clean anatase TiO₂(101), ligand transfer O* + CF4 → O-CF3* + F*, which hands F to a top Ti atom (originally bonded to 5 O), 1.55 nm² surface cell / r²SCAN+rVV10 / bond length of the newly formed F–Ti bond in the product state: 1.77 Å / bond length of the newly formed C–O bond in the product state: 1.32 Å